Computed values

1. In1 Ni2 Sn3 in P4₂/mcm: AM05 (remark: doubtful: it includes the strain energy of another functional's geometry) energy relative to the Pn-3m order 4.701 meV/atom